{"compound": "ScAl₇N₈", "space_group": "Cm", "system": "Agᵢ center, alloy with an ordered atomic arrangement", "method": "r²SCAN", "minimum Ag–N interatomic distance in charge state +3 [Å]": 1.98, "minimum Ag–N interatomic distance in charge state +2 [Å]": 1.99, "minimum Ag–N interatomic distance in charge state +1 [Å]": 2.04, "minimum Ag–N interatomic distance in charge state -1 [Å]": 2.13}
{"compound": "Ta₃N₅", "space_group": "Cmcm", "system": "Agᵢ center", "method": "r²SCAN", "minimum Ag–N interatomic distance in charge state +3 [Å]": 2.11, "minimum Ag–N interatomic distance in charge state +1 [Å]": 2.44}
{"compound": "GaAl₇N₈", "space_group": "Cm", "system": "Ag_Ga center, alloy with an ordered atomic arrangement", "method": "DD-RSH-CAM", "minimum Ag–N interatomic distance in charge state -1 [Å]": 2.15, "off-centre displacement of the Ag atom at charge -1 [Å]": 0.02, "minimum Ag–N interatomic distance in charge state -2 [Å]": 2.23, "off-centre displacement of the Ag atom at charge -2 [Å]": 0.10}